We ran r2SCAN+rVV10 on Fm-3m Rh(110) on F-43m InSb(110) (remark: this method failed a lab check: work of separation) and found that its ideal work of separation (W_sep) is 3.09 J/m². When Pnma LaLuO3(100) on P4mm BaTiO3(110) is calculated with r2SCAN+rVV10 with HSE06 band edges, the valence band step from BaTiO₃ to LaLuO₃ is -0.28 eV and the conduction band step from BaTiO₃ to LaLuO₃ is 2.99 eV. When amorphous hafnium oxide with a Ti₃W metal gate is calculated with r2SCAN with HSE06 band edges (remark: a learned potential made the glass; doubtful), the φ_Bp is 4.281 eV. When the copper indium diselenide (110)/beryllium telluride (110) heterointerface is calculated with r2SCAN+rVV10 with HSE06 band edges (remark: this method missed its lab check), the conduction band step from BeTe to CuInSe₂ is -1.73 eV.